Simulation summary

adsorbed O2 on Ir(111) with preadsorbed CO at 7.8 per nm², surface cell area 1.03 nm²
functional: rev-vdW-DF2
shortest bond from adsorbate O to surface Ir: 1.99 Å
O-O bond length within the adsorbate: 1.42 Å